First-principles data

r2SCAN run on BaSi3O7 (Ama2) finished: B0 = 51 GPa
r2SCAN+rVV10 run on Cs2VSbSeS4 (Pnma) finished: B0 = 11 GPa
r2SCAN run on cesium tantalum selenide (Cs4Ta7Se14) (Pm) finished: B0 = 47 GPa
r2SCAN+rVV10 run on scandium selenite (Sc2(SeO3)3) (P63/m) finished: B0 = 26 GPa
r2SCAN run on CmC2 (Cmcm) finished: B0 = 157 GPa
r2SCAN run on Zr16Si4C5N15 (P3m1) finished: B0 = 247 GPa
r2SCAN run on intermetallic BaPdPt2 (R-3m) finished: B0 = 123 GPa
r2SCAN run on gadolinium tungsten nitride (GdWN3) (Pna21) finished: B0 = 198 GPa